LAK on r2SCAN geometries gives a Zn atom (bonded to 4 O; 3.50 Å from the defect) at an O vacancy (charge +2; the missing O was bonded to 2 In and 2 Zn; nearest metals Zn at 2.2 Å, Zn at 2.7 Å, In at 2.8 Å, In at 3.0 Å and Zn at 3.1 Å) in a-InZnO (In:Zn = 1:2) (remark: such values missed their lab check; a learned potential made the glass) an electric quadrupole interaction constant C_Q(⁶⁷Zn) of 25.7 MHz.
LAK on r2SCAN geometries gives a Zn atom (bonded to 4 O; to 5 O without the defect; 2.35 Å from the defect) at an O vacancy (charge +2; the missing O was bonded to 5 Zn; nearest metals Zn at 2.3 Å, Zn at 2.3 Å, Zn at 2.4 Å, Zn at 2.6 Å and Zn at 2.7 Å) in a-GaZnO (Ga:Zn = 1:5) (remark: such values missed their lab check; a learned potential made the glass; includes a lasting rearrangement of the glass; the sign means little, as η is near 1) an electric quadrupole interaction constant C_Q(⁶⁷Zn) of -15.8 MHz.